Computed values

formula & symmetry & system & functional & result & expt. \\
\hline
ZrNbN2 & P-1 & - & PBEsol & density of states within about 0.4 eV of the Fermi level 0.350 states/eV per atom; energy relative to the Pmma order -23.19 meV/atom & - \\
hcp Tm & P63/mmc & +1.5% biaxial strain in the (0001) plane & PBE & net moment 1.1 μB/atom & unstrained Tm (hcp, P63/mmc): saturation moment per atom 7.1 μB \\
NbMo$_2$CrN$_4$ & P2/m, no. 10 & - & PBEsol & shortest distance from Mo to its first shell of neighbours 2.123 Å; longest distance from Mo to its first shell of neighbours 2.200 Å & - \\
GaAlPSb & Pmm2, no. 25 & - & PBE & volume 25 Å³/atom & - \\
Sn2HfGeN4 & Cm & - & PBE & volume 16 Å³/atom & - \\
Ge$_2$VSbTe$_5$ & P3m1, no. 156 & +1% [11-20] uniaxial strain & LDA & density of states within about 0.2 eV of the Fermi level 0.448 states/eV per atom; spin polarisation near the Fermi level 90.98 %; largest spin moment on one atom 2.615 μB & - \\
W$_3$Mo$_2$Si$_{10}$ & C2/m, no. 12 & - & PBE & density of states within about 0.4 eV of the Fermi level 0.126 states/eV per atom & - \\
Fe$_2$CO & R-3m, no. 166 & alternating spin-up and spin-down (11-20) planes & LDA & density of states within about 0.4 eV of the Fermi level 0.938 states/eV per atom; largest spin moment on one atom 1.417 μB; energy relative to the ferromagnetic start 28.23 meV per Fe atom & - \\
NaTaSeS & P-6m2, no. 187 & - & LDA & bulk modulus 84 GPa & - \\
antifluorite dirubidium selenide & - & - & HSE06@PBE & computed smallest direct gap 2.956 eV & - \\
SnSiO$_4$ & Cmmm, no. 65 & in the GeSiO$_4$ lattice & PBEsol & mean distance to the nearest neighbour 1.754 Å; mean distance from the Sn site to its 6 nearest neighbours 1.948 Å & - \\
CrPbP & P21/c & - & PBE & lattice constant a 6.151 Å; lattice constant b 6.200 Å; lattice constant c 7.027 Å; β of the conventional cell 113.5 ° & - \\